DFT results

Crystal; Space group; Case; Theory; Remark; Electronic DOS in a window of about ±0.4 eV centered on the Fermi energy [states/eV per atom]
orthorhombic Hf₂ZrTaO₈ (hafnium zirconium tantalum oxide); Pmm2, No. 25; (001)-plane biaxial strain: -0.5%; PBE; doubtful; 0.298